When bis(cyclopentadienyl)cobalt adsorbed on a full inhibitor layer of (dimethylamino)trimethylsilane (bound by SiMe3(NMe2) + H* → SiC3H9* + C2H7N; 2.8 per nm²) on amorphous SiO<sub>2</sub> surface with an OH density of 4.1 nm⁻² (1.45 nm² supercell, gas pressure 10 Pa) is calculated with transition-state theory on optB88-vdW//r2SCAN+rVV10 (remark: not checked against measurements; one patch of a glass that a learned potential made; the slab has a lower form; with estimated vibrations), the log10 θ<sub>mol</sub>,eq (fractional, non-reactive) at 250 °C is -6.2.